PET-MAD-S 1.6 (machine-learned potential) predicts that SrCd2As2 (P-3m1) (+1% uniaxial strain along [1-100]) has a V/N of 26.0 Å³/atom.
GW (G₀W₀@PBE) predicts that CsSr$_2$AsCl$_2$ (P$\bar{6}$m2) (+0.75% shear, axes [0001] and [1$\bar{1}$00]) has a calculated lowest direct band-gap energy E$_{dir}$ of 1.078 eV.
PBE+U gives Ca$_2$InVO$_6$ (C2/m) an E$_f$ of -2.69 eV/atom.
GGA-PBEsol predicts that HfZrO$_4$ (P$\bar{4}$m2) has a calculated lowest direct band-gap energy E$_{dir}$ of 4.348 eV.
GGA-PBEsol predicts that RuCoAl2 (P4/mmm) (+2% uniaxial strain along [110], other dimensions held) has an avg. NN distance r$_{NN}$ of 2.542 Å, a shortest Al–neighbor distance in the first coordination shell of 2.542 Å and a longest Al–neighbour distance in the first coordination sphere of 2.542 Å.
r²SCAN predicts that MnCoNi$_6$ (R$\bar{3}$m) has a density of electronic states g(E) within roughly 0.2 eV on either side of the Fermi level of 1.074 states/eV per atom, a near-E$_F$ spin polarization of -73.22 % and a largest local spin magnetic moment μ$_{spin}$ of 3.475 Bohr magnetons.
GGA-PBEsol predicts that an ultrathin sheet of SnGeS$_4$ has an E$_f$ of -0.35 eV/atom.
PET-OMat-S (machine-learned potential) gives CSi$_7$ (Pm) a shear modulus (VRH average) of 64.03 GPa and a Hill-averaged Young's modulus of 157.9 GPa.
CHGNet 0.3.0 (machine-learned potential) gives MgCdCu$_4$Si$_2$Se$_8$ (Pm) (ε$_{biax}$ = -1% in the (001) plane) a strain energy per atom of 0.638 meV per atom and an average in-plane normal stress (+ tensile, − compressive) of -0.464 GPa.
GGA-PBEsol gives Nb$_2$TiVO$_8$ (Cm) ((001)-plane biaxial strain: -2.4%, cell clamped out of plane) a magnetic moment of 0.17 Bohr magnetons per atom.
GGA-PBE predicts that an ultrathin sheet of HfSSe (biaxially strained in plane by +0.8%) (remark: without LO-TO splitting) has a top zone-centre optical mode of 300 1/cm.
GGA-PBEsol predicts that In2GaAlO6 (P-6m2) (-2.25% biaxial strain in the (0001) plane, other dimensions held) has a conduction-band effective mass of 0.26 m_e.